DFT results

Compound & Case & Functional & Remark & Result \\
\hline
amorphous InGaZnO4 (cooled at 270 K/ps) & O atom (neighbours Ga at 1.79 Å (which has 3 O), Zn at 2.06 Å (4 O), In at 2.15 Å (6 O); 2.83 Å from the defect) at an O vacancy (charge +1; the missing O was bonded to 1 In, 1 Ga and 2 Zn; nearest metals Ga at 1.7 Å, In at 2.4 Å, Zn at 2.4 Å, Zn at 2.9 Å and Zn at 3.4 Å) & r²SCAN & not checked against measurements; a learned potential made the glass; the structure isn't a minimum in HSE06; this form is never the stable one in HSE06 & ¹⁷O a$_{iso}$ -47.0 MHz; principal ¹⁷O HFCC (smallest in magnitude) -32.0 MHz; intermediate-magnitude principal value of the ¹⁷O hyperfine tensor -32.9 MHz; ¹⁷O hyperfine tensor eigenvalue of greatest magnitude -76.1 MHz \\
amorphous SiO2 with 4.1 OH per nm² & reaction O-H* + BuCCH → O-(BuCCH·H)* (BuCCH = 1-hexyne), 1.45 nm² cell, gas at 10 Pa & transition-state theory on r2SCAN+rVV10 & this method missed its lab check on sticking probabilities; one patch of a glass that a learned potential made; the slab has a lower form & Arrhenius activation energy for reaction from the adsorbed state (250 °C) 1.35 eV; log10 of the first-order pre-exponential factor for reaction of the adsorbed species in s⁻¹ at 250 °C 11.5; common logarithm of the forward reaction rate coefficient (per second, from the adsorbed state) at 250 °C -1.5; common logarithm of the rate coefficient for the reverse process (per second) at 250 °C -7.3; decadic logarithm of the reaction probability per incident molecule at 250 °C -10.6 \\